DFT results

crystal	symmetry	system	theory	remark	lowest principal value of the elastic dipole (positive if it expands the crystal) (charge +1, Fermi level at the valence band top) [eV]	middle principal value of the elastic dipole (positive if it expands the crystal) (charge +1, Fermi level at the valence band top) [eV]	highest principal value of the elastic dipole (positive if it expands the crystal) (charge +1, Fermi level at the valence band top) [eV]
rutile germanium(IV) oxide	No. 136	Au at the Ge position (Au$_{Ge}$), ground-state structure at each charge state q	HSE06	not checked against measurements	5.7	9.1	14.2